DFT results

[HSE] RbSn2Br5 [I4/mcm]: electronic permittivity = 4.52, refractive index = 2.13, birefringence = 0.274, reflectance below the gap = 0.130, electronic polarisability = 32.9 Å³ per formula unit